DFT results

When a C atom (in C6H19N3Sb; bonded to 3 H and N; C-N 1.45 Å; one of 4 alike) of reacted Sb(NMe2)3 (turned into C6H19N3Sb (with H from the slab, on O)) on α-cristobalite SiO₂(101) with 4.9 Q³ silanols/nm² (adsorbed at an areal density of 0.61/nm²) is calculated with PBEsol ΔSCF on r2SCAN+rVV10 geometries (remark: its lab check passed, but had no case like this; other products may be lower; less sure, as electrons probably drifted into a level that the hole pulls down), the C 1s XPS binding energy referred to the vacuum level of the surface before adsorption and calibrated to a single measured peak is 291.35 eV.